First-principles data

We ran HISS on O interstitial in amorphous In-Ga-Zn-O (In:Ga:Zn = 2:3:1) (at a site where it rests at charge 0 as a peroxide ion, with O bonded to Ga at 2.11 Å, In at 2.20 Å, In at 2.54 Å, and O bonded to Ga at 2.16 Å, In at 2.17 Å, In at 2.48 Å) (remark: a learned potential made the glass; not checked against measurements, and a related check on crystals missed; one site in one model; includes a lasting rearrangement of the glass) and found that its transition level ε(0/2-) measured down from the CBM is 1.82 eV and its transition level ε(0/2-) measured from the VBM is 1.97 eV.
When the reaction Si-CH3 + NH3 → Si-NH2 + CH4 of one molecule with one Si-CH3 bond in Si₂₂C₂₂O₃₃H₆₆ supercell representing low-k OSG (SiCOH) with one terminal methyl per Si (one representative site, d(Si–C) = 1.84 Å, attacked Si bound to 3 O + 1 C, leaving C to 3 H + 1 Si, ∠Si–C–X = 109°, 111°, 113°) is calculated with transition-state theory on r2SCAN+rVV10 (remark: not checked against measurements; the glass is a bond-switching model; other bonds change too; may be several orders of magnitude too high; no tunnelling or back reaction), the log10 per-bond rate (s⁻¹, equilibrated with 1 bar of gas, 25 °C) is -31.8.
We ran optB88-vdW//rev-vdW-DF2 on the reaction cyclo[C(CH2CH3)CH2CH2CH2CH2]* → cyclo[C(CH2CH3)CH2CH2CH2CH]* + H* on Al/Co-terminated CoAl(110) (remark: the same calculation in rev-vdW-DF2 missed its lab check; no saddle, as the path falls straight to the products) and found that its top of the proposed energy profile, referenced to the adsorbed reactant is 0.13 eV.
We ran r2SCAN+rVV10 on one Li atom on suspended single-layer h-BN with a 21.8° tilt GB made of 5-7 rings, B-B bonded (adsorbed from below) and found that its q_Bader(Li) is 0.90 e, its Hirshfeld-partitioned spin magnetization on Li is 0.07 μ_B, its net magnetic moment (spin) is 1 μ_B, its closest Li–B distance is 2.18 Å and its closest Li–N distance is 2.20 Å.
We ran transition-state theory on rev-vdW-DF2//r2SCAN+rVV10 on the reaction Ru(tmm)(CO)3 → C7H5O3Ru* + H* (by C-H scission; Ru(tmm)(CO)3 = tricarbonyl(trimethylenemethane)ruthenium) on disordered RuO₂ layer on Ru(0001), with 3.8 OH per nm² (a model of ruthenium's native oxide) (1.57 nm² periodic slab, gas held at 10 Pa) (remark: this method missed its lab check on sticking probabilities; includes a change of the surface's moments; its electronic state is in doubt; one patch of a glass that a learned potential made; the adsorbed molecule has a nearly broken bond; with estimated vibrations) and found that its decadic logarithm of the rate coefficient in s⁻¹ for reaction out of the adsorbed state at 250 °C is 4.0.
When an In atom (neighbours O at 2.06, 2.08, 2.11 and 2.32 Å; H at 1.85 Å; nearest metal Ga at 3.14 Å; 1.84 Å from the defect) at an O vacancy holding one H (charge -1; as H on metal; the missing O was bonded to 4 In; nearest metals In at 1.9 Å, In at 2.4 Å, In at 2.7 Å, In at 2.9 Å and In at 3.5 Å) in amorphous multicomponent oxide with In, Ga and Zn cations in a mole ratio of 2:1:1 is calculated with r²SCAN (remark: not checked against measurements; a learned potential made the glass; it may ionize in a larger cell; metals trap two of the electrons, and in HSE06 such forms are almost never as stable as charge +1; without the cell's charged background, about 0.2 eV higher per unit of positive charge; with the core hole its sign may differ), the initial-state ΔBE(In 1s) vs. the In mean in the defect-free film is 0.30 eV and the In 1s binding energy shift without final-state effects, relative to the same atom in the absence of the defect is 0.44 eV.
When the gas-phase dissociative electron attachment e⁻ + GeCl3(acac) → GeCl2(acac) + Cl⁻ (acac: acetylacetonato) is calculated with ωB97M-V//ωB97X-D3(BJ) (remark: not checked against measurements), the thermochemical threshold at 0 K is -0.15 eV.
We ran r²SCAN on an H interstitial near the interface of fully strained Al₀.₂₅Ga₀.₇₅N on GaN(0001) (0.1 Å into the Al0.25Ga0.75N from interface 2, the N face, (000-1), of GaN against Al0.25Ga0.75N, bonded to 1 Ga + 1 N at charge +1, bonded to 1 Al + 2 Ga at charge -1) (remark: one site in one model; the same calculation in HSE06 missed its lab check) and found that its E(+1/-1) − EV, with EV of GaN is 2.17 eV.
When an O atom (bonded to 1 W at 1.96 Å and 2 Zr at 2.07 to 2.14 Å; 1.9 Å into the orthorhombic Hf0.5Zr0.5O2 from the electrode's outer plane that the polarization points away from) in a stack of orthorhombic Hf0.5Zr0.5O2 between W(001) electrodes is calculated with LAK ΔSCF on r2SCAN geometries (remark: atoms' shifts narrowly missed their lab check; one small model of the interface; the shift's zero is unsure by a few tenths of an eV), the O 1s core-electron binding-energy shift ΔEb against the average of the orthorhombic Hf₀.₅Zr₀.₅O₂ region 3–5.5 Å from the metal is -0.45 eV.
We ran ωB97M-V/SMD//B3LYP-D4 on the aqueous cleavage of the Si-Si bond of SiH2(OH)-Si(SiH3)2GeH3 (a cluster model of SiGe) by HF2⁻ (3 further explicit waters, etchant at 1 mol/L, associative path) (remark: this method missed its lab check) and found that its relative Gibbs energy of TS4 (hydrogen transfer, 25 °C, separated reactants taken as zero) is 34.2 kJ/mol and its relative free energy of the product complex (PC) at 25 °C, with the sum of the isolated reactants set to zero is -95.5 kJ/mol.
We ran RPBE//r2SCAN+rVV10 on the etch step (*C)3SiH + CF3(g) → (*C)3Si• + CHF3(g) (CF3• taking H) on 4H-SiC(0001), with one H on each top Si atom (0.98 nm² cell) (remark: r2SCAN+rVV10 missed its lab check on barriers; on the hexagonally stacked one of this polytype's two terraces; semilocal DFT tends to lower or remove radicals' barriers) and found that its Ea (from the adsorbed state) is 0.12 eV, its transition state energy ETS referenced to the free reactants is 0.21 eV, its ΔE‡_rev (adsorbed products → TS) is 0.99 eV and its largest forward energy span between any two states of the reaction profile, including desorption is 0.21 eV.
We ran transition-state theory on optB88-vdW//r2SCAN+rVV10 on the reaction O-H* + MoCl5 → O-MoCl4* + HCl at a full inhibitor layer of aniline (bound by aniline + OH* → C6H6N* + H2O; 3.9 per nm²), less one molecule per cell, on a-Ta₂O₅ with a surface OH coverage of 4.7 per nm² (1.27 nm² periodic slab, gas held at 10 Pa) (remark: not checked against measurements; one patch of a glass that a learned potential made; the adsorbed precursor is ionized, so this holds only at about one per cell; the slab has a lower form; with estimated vibrations) and found that its decadic logarithm of the rate coefficient in s⁻¹ for reaction out of the adsorbed state at 400 °C is 6.7.